Computed values

We ran PBEsol on Mg2ScTiRh2Pt2 in P-42m and found that its formation enthalpy is -0.83 eV/atom.
We ran rVV10 on a sheet of TeAsCl in P3m1 (1 layer) and found that its conduction-band effective mass is 0.16 m_e.
When a (110) slab of Zr5RhZn4 in P4/mmm (4.7 Å film) is calculated with PBEsol, the DOS within ~0.2 eV of EF is 1.246 states/eV per atom.
We ran PBEsol on germanium substituting for antimony (Ge_{Sb}) (next to 3 Ga and 1 In) in InGa3PSb3 in P1 (1 in 12) and found that its substitution energy E_sub is 0.34 eV.
We ran PBEsol on KRb3AuBr2Cl in Pm and found that its cell volume per atom is 37.8 Å³ per atom.
We ran vdW-DF2 on Zr5NbB3C2 in C2/m and found that its DOS within ~0.4 eV of EF is 0.401 states/eV per atom.
We ran PBEsol on a (001) slab of SrIr4Ga2Ge4 in I-42m (13.4 Å film) and found that its surface formation energy is 1.79 J/m^2.
We ran PBEsol+SOC on Nb2FeB2 in P4/mbm and found that its magnetization M is 0.34 μ_B/atom.
When A15 Nb3Te is calculated with LDA, the cell volume per atom is 17.3 Å³ per atom.
When CoNiB2 in Amm2 is calculated with optPBE-vdW, the cell volume per atom is 8.0 Å³ per atom.
When a neutral interstitial oxygen atom (O_{i}) in ZrPd14Sn in P4/mmm (32-atom cell) is calculated with PBEsol, the DOS within ~0.4 eV of EF is 0.947 states/eV per atom.
When SrCd6Zn2Ag2 in Amm2 is calculated with HSE06, the formation enthalpy is -0.12 eV/atom.